1. Ru(0001), with a full layer of H in fcc hollows, reacted 3-hexyne (turned into C6H11 (with H from the slab, on H and Ru)), coverage 0.99 per nm²: r2SCAN on r2SCAN+rVV10 geometries (remark: other products may be lower) work function of the adsorbate-covered surface 4.40 eV
2. Mo(110), with half a layer of O in threefold hollows (2×1), intact adsorbed tBuCOOH, coverage 0.89 per nm²: r2SCAN on r2SCAN+rVV10 geometries work function of the adsorbate-covered surface 4.17 eV